Calculated properties

We ran PET-OMat-S (machine-learned potential) on C₂NbTa (P6̄m2, #187) (+3% uniaxial strain along [11-20]) and found that its energy difference ΔE with respect to the unstrained lattice is 1.886 meV per atom and its uniaxial stress (tension positive) is 1.939 GPa.